free-standing (011) slab of nonpolar orthorhombic (Pbcn) HfO2 with 5 cation layers, indexed on a 4.9 × 5.7 × 5.2 Å cell, bare; r2SCAN on r2SCAN+rVV10 geometries (remark: not checked against measurements; it may have no barrier to the lower form; only metastable); surface energy σ (mean of both faces): 1.92 J/m2; energy with respect to the bulk monoclinic (P21/c) phase: 998.1 meV per cation; magnitude of the vacuum-level step across the film: 0.01 eV